First-principles data

* Bi2LaO4Br (P4/mmm, #123), -1.6% [100] uniaxial strain: HSE06 hybrid DFT computed band gap E_g 2.07 eV
* cubic lanthanum iron oxide (Pm-3m, #221): HSEsol (remark: doubtful) computed band gap E_g 0.93 eV
* Mo3S3Se2Te (Cm): evGW0@r2SCAN computed band gap E_g 1.25 eV
* AuPt2Ti3 (P4/mmm, #123): OFR2 computed band gap E_g 0.00 eV